Calculated properties

[r²SCAN] RuVN2 (space group #187): density of states within about 0.2 eV of the Fermi level = 0.718 states/eV per atom, mean Fermi velocity = 3.263 10⁵ m/s, Drude plasma energy (mean over directions) = 5.073 eV, Drude plasma energy (in the basal plane) = 4.874 eV, Drude plasma energy (along c) = 5.451 eV, resistivity times mean free path, ρλ (mean over directions) = 7.239 10⁻¹⁶ Ω m²
[WC] delta-AuSn: density of states within about 0.2 eV of the Fermi level = 0.320 states/eV per atom, mean Fermi velocity = 11.43 10⁵ m/s
[optB88-vdW] HgBe2P2 (space group P-3m1): density of states within about 0.2 eV of the Fermi level = 0.280 states/eV per atom
[LDA] half-Heusler MgNiSb (space group #216): density of states within about 0.2 eV of the Fermi level = 0.453 states/eV per atom, mean Fermi velocity = 7.072 10⁵ m/s
[rSCAN] L12 ScGa3 (space group Pm-3m): density of states within about 0.2 eV of the Fermi level = 0.416 states/eV per atom
[PW91] GaAlNAs (space group #156): density of states within about 0.2 eV of the Fermi level = 0.147 states/eV per atom
[r2SCAN+SOC] WRu2In (space group #225): density of states within about 0.2 eV of the Fermi level = 1.184 states/eV per atom, mean Fermi velocity = 1.840 10⁵ m/s
[LDA] Ti2CS (space group P63/mmc): density of states within about 0.2 eV of the Fermi level = 0.241 states/eV per atom